- unsupported 6-cation-layer ZrO2 (-111) slab cleaved from the monoclinic P21/c phase, with 2 H2O taken up on each face, doped with 1 Ge for Zr per 44 Å² cell, dopants in the middle layers: PBEsol on r2SCAN+rVV10 geometries (remark: not checked against measurements) Ge doping energy ΔE with uptake of GeO2 (rutile) and release of ZrO2 (monoclinic) 0.993 eV per Ge